Calculated properties

tetragonal ZrWO5 (I4mm, #107)
functional: PBEsol
a: 5.298 Å
c-axis length: 9.716 Å
calculated density: 4.323 g/cc
average nearest-neighbor distance: 1.871 Å
shortest O nearest-neighbour distance: 1.814 Å
largest O–ligand distance in the first coordination shell: 2.021 Å

Cs2BiVO4 (C2)
functional: PBE+U
maximum spin magnetic moment on a single atom: 1.708 μB

hexagonal Ni4MgSi (P-6m2, #187)
functional: SevenNet-l3i5 (machine-learned potential)
lowest optical phonon frequency at Γ (imaginary shown as negative): -55.96 cm⁻¹

tetragonal Bi2O2Se (bismuth oxyselenide) (I4/mmm, #139), pressure: 3 GPa
functional: PBE
dilatation ΔV/V: -3.572 %

L10 NiCu, biaxial ε∥ = -1.6%, (001) plane
functional: LDA
average band velocity magnitude at EF: 3.217 10⁵ m/s
strain energy: 3.974 meV/atom
average of the two in-plane principal stresses (tension taken as positive): -4.244 GPa

Cu (Fm-3m)
functional: PBEsol
remark: doubtful
C12: 145.5 GPa
Poisson's ratio from the Hill-averaged bulk and shear moduli: 0.341
longitudinal sound velocity vl (polycrystalline): 5.121 km s⁻¹
lab value: C12 = 122.1 GPa (single crystal, 298 K), Poisson's ratio = 0.34 (fcc, 298 K), longitudinal speed of sound = 4.7 km/s (polycrystal, 293 K)

Ti2CrMoAl12 (P4/mmm), +0.75% uniaxial strain along [100]
functional: MACE-MPA-0 (machine-learned potential)
strain energy: 0.255 meV/atom
σ_uniaxial (tensile > 0): 0.723 GPa

cubic TlCl (thallium(I) chloride) (Pm-3m, #221)
functional: PBE
formation energy from the elements: -0.99 eV atom⁻¹
lab value: formation enthalpy = -204 kJ/mol (CsCl type)